Computed values

MnCl2(10-14), reaction Mn* + CH3CN(g) → Mn(CH3CN)* at a top Mn atom (originally bonded to 5 Cl), 1.58 nm² cell
functional: rev-vdW-DF2//r2SCAN+rVV10
remark: not checked against measurements
reaction energy of the ligand's uptake: -0.78 eV

HfF4(-111), reaction Hf(CH3)2* + F* + CH4(g) → Hf(CH3)3* + HF(g) at a top Hf atom (originally bonded to 6 F), 1.78 nm² cell
functional: RPBE//r2SCAN+rVV10
remark: not checked against measurements
reaction energy of the ligand's uptake: 3.00 eV

F-covered monoclinic ZrO2(-111), 18.0 F atoms/nm², reaction Zr(NMe2)3* + F* + HNMe2(g) → Zr(NMe2)4* + HF(g) at a top Zr atom (originally bonded to 6 F; already out on the surface, 6.4 Å from its lattice site), rebuilt surface, 1.33 nm² simulation cell
functional: rev-vdW-DF2//r2SCAN+rVV10
remark: not checked against measurements; includes a rearrangement of the surface; the surface has many rebuilt forms, and lower ones may exist; the surface is metastable, as it has a lower form
reaction energy of the ligand's uptake: 0.95 eV

(001)-oriented CuCl2 surface, reaction Cu(PEt3)* + PEt3(g) → Cu(PEt3)2* at a top Cu atom (originally bonded to 4 Cl), A = 1.67 nm² per surface cell
functional: rev-vdW-DF2//r2SCAN+rVV10
remark: not checked against measurements; a lower magnetic state may exist; a state may be metastable; a structure isn't fully relaxed; another spin state is close in energy; includes a change of distant moments; its electronic state is in doubt
reaction energy of the ligand's uptake: -1.46 eV

(110)-oriented ZnF2 surface, reaction Zn* + F* + Htfac(g) → Zn(tfac)* + HF(g) (tfac = trifluoroacetylacetonate) at a top Zn atom (originally bonded to 5 F), A = 1.65 nm² per surface cell
functional: RPBE//r2SCAN+rVV10
remark: not checked against measurements
reaction energy of the ligand's uptake: 0.53 eV

clean bixbyite Y2O3(111), reaction YCl3* + PEt3(g) → YCl3(PEt3)* at a top Y atom (originally bonded to 5 O), A = 1.94 nm² per surface cell
functional: ωB97M-V//r2SCAN+rVV10
remark: not checked against measurements; a state may be metastable
reaction energy of the ligand's uptake: -0.66 eV

bare anatase TiO2(101) surface, reaction Ti(CH3COO)* + CH3COOH(g) → Ti(CH3COO)2* + H* (on O) at a top Ti atom (originally bonded to 5 O), A = 1.55 nm² per surface cell
functional: ωB97M-V//r2SCAN+rVV10
remark: not checked against measurements; a state may be metastable
reaction energy of the ligand's uptake: -1.14 eV

fluorinated bixbyite In2O3(111), F areal density 3.4 × 10¹⁴ cm⁻², reaction InI2* + F* + HI(g) → InI3* + HF(g) at a top In atom (originally bonded to 3 O and 3 F), A = 1.78 nm² per surface cell
functional: rev-vdW-DF2//r2SCAN+rVV10
remark: not checked against measurements; a state may be metastable
reaction energy of the ligand's uptake: -0.33 eV

GaF3(01-12) slab at its fivefold-coordinated site, reaction Ga(dmae)* + F* + Hdmae(g) → Ga(dmae)2* + HF(g) (dmae = 2-dimethylaminoethoxide) at a top Ga atom (originally bonded to 5 F), A = 2.01 nm² per surface cell
functional: ωB97M-V//r2SCAN+rVV10
remark: not checked against measurements; a state may be metastable
reaction energy of the ligand's uptake: -1.14 eV

fluorinated α-Al2O3(0001) with 10.2 F/nm², reaction Al(NMe2)2* + F* + HNMe2(g) → Al(NMe2)3* + HF(g) at a top Al atom (originally bonded to 3 F and 3 O), rebuilt surface, 1.37 nm² simulation cell
functional: RPBE//r2SCAN+rVV10
remark: not checked against measurements; a state may be metastable; the surface has many rebuilt forms, and lower ones may exist
reaction energy of the ligand's uptake: 2.33 eV

(100)-oriented HfF4 surface, reaction Hf* + N2H4(g) → Hf(N2H4)* at a top Hf atom (originally bonded to 6 F), A = 1.52 nm² per surface cell
functional: ωB97M-V//r2SCAN+rVV10
remark: not checked against measurements
reaction energy of the ligand's uptake: -2.06 eV

LaCl3(10-10), reaction La(tfac)2* + Cl* + Htfac(g) → La(tfac)3* + HCl(g) (tfac = trifluoroacetylacetonate) at a top La atom (originally bonded to 8 Cl), 1.96 nm² cell
functional: ωB97M-V//r2SCAN+rVV10
remark: not checked against measurements
reaction energy of the ligand's uptake: 0.11 eV

clean bixbyite Sc2O3(111), reaction Sc(Me2amd)* + H(Me2amd)(g) → Sc(Me2amd)2* + H* (on O) (Me2amd = N,N'-dimethylacetamidinate) at a top Sc atom (originally bonded to 5 O), A = 1.67 nm² per surface cell
functional: RPBE//r2SCAN+rVV10
remark: not checked against measurements; a state may be metastable
reaction energy of the ligand's uptake: 1.10 eV

fluorinated MgO(111), with 13.1 F per nm², reaction Mg* + F* + HCl(g) → MgCl* + HF(g) at a top Mg atom (originally bonded to 3 O and 3 F), 1.22 nm² cell
functional: HSE06-D3(BJ)//r2SCAN+rVV10
remark: not checked against measurements
reaction energy of the ligand's uptake: 0.51 eV

YF3(010) with one added YF3 unit, reaction Y(acac)2* + F* + Sn(acac)2(g) → Y(acac)3* + SnF(acac)(g) at the added Y atom (originally bonded to 6 F), 1.66 nm² cell
functional: RPBE//r2SCAN+rVV10
remark: not checked against measurements
reaction energy of the ligand's uptake: 0.48 eV

(111)-oriented CaF2 surface, reaction Ca* + F* + HI(g) → CaI* + HF(g) at a top Ca atom (originally bonded to 7 F), A = 1.52 nm² per surface cell
functional: r2SCAN+rVV10
remark: not checked against measurements
reaction energy of the ligand's uptake: -0.20 eV

bare h-La2O3(0001) slab, reaction La(CH3COO)2* + CH3COOH(g) → La(CH3COO)3* + H* (on O) at a top La atom (originally bonded to 6 O), A = 1.20 nm² per surface cell
functional: HSE06-D3(BJ)//r2SCAN+rVV10
remark: not checked against measurements; a state may be metastable
reaction energy of the ligand's uptake: -2.31 eV

α-AlF3(01-12) at its fivefold site, reaction Al(CH3COO)* + F* + CH3COOH(g) → Al(CH3COO)2* + HF(g) at a top Al atom (originally bonded to 5 F), 1.92 nm² cell
functional: ωB97M-V//r2SCAN+rVV10
remark: not checked against measurements; a state may be metastable
reaction energy of the ligand's uptake: 0.00 eV

(110)-oriented CuCl surface, reaction Cu* + Cl* + Hacac(g) → Cu(acac)* + HCl(g) at a top Cu atom (originally bonded to 3 Cl), A = 1.60 nm² per surface cell
functional: ωB97M-V//r2SCAN+rVV10
remark: not checked against measurements; the whole slab distorted, so it may not be the real surface
reaction energy of the ligand's uptake: 0.73 eV

amorphous HfOF2, reaction HfH3* + F* + SiH4(g) → HfH4* + SiH3F(g) at a top Hf atom (originally bonded to 6 F), A = 1.39 nm² per surface cell
functional: r2SCAN+rVV10
remark: not checked against measurements; one site of one small amorphous model
reaction energy of the ligand's uptake: 0.76 eV

ScF3(100) slab at its fivefold-coordinated site, reaction Sc* + F* + NH3(g) → Sc(NH2)* + HF(g) at a top Sc atom (originally bonded to 5 F), A = 1.62 nm² per surface cell
functional: rev-vdW-DF2//r2SCAN+rVV10
remark: not checked against measurements; includes a rearrangement of the surface
reaction energy of the ligand's uptake: 1.02 eV

GaN(0001) with three F for every four top Ga atoms, reaction Ga(hfac)* + F* + Hhfac(g) → Ga(hfac)2* + HF(g) at a top Ga atom (originally bonded to 3 N and 3 F), A = 1.40 nm² per surface cell
functional: RPBE//r2SCAN+rVV10
remark: not checked against measurements; a state may be metastable; crowded by its periodic images; the polar slab has an unscreened field
reaction energy of the ligand's uptake: 2.58 eV

δ-ZnCl2(100), reaction Zn(Me2amd)* + Cl* + H(Me2amd)(g) → Zn(Me2amd)2* + HCl(g) (Me2amd = N,N'-dimethylacetamidinate) at a top Zn atom (originally bonded to 4 Cl), 1.82 nm² cell
functional: rev-vdW-DF2//r2SCAN+rVV10
remark: not checked against measurements; a state may be metastable
reaction energy of the ligand's uptake: 0.80 eV

(111)-oriented BaF2 surface, reaction Ba(CH3)* + F* + CH4(g) → Ba(CH3)2* + HF(g) at a top Ba atom (originally bonded to 7 F), A = 1.48 nm² per surface cell
functional: ωB97M-V//r2SCAN+rVV10
remark: not checked against measurements
reaction energy of the ligand's uptake: 3.11 eV